DFT results

formula, space group, theory, bare plasma frequency ω_pl [eV], Fermi-surface rms average of v_F [×10⁵ m/s], product of resistivity and mean free path [×10⁻¹⁶ Ω m²], plasma frequency along the direction where it is lowest [eV], maximum plasma frequency [eV], figure of merit ρλ along the optimal transport axis [×10⁻¹⁶ Ω m²]
Ge1 Mo5 Nb6, Immm, r2SCAN, 3.99, 4.37, 14.5, 3.71, 4.39, 11.8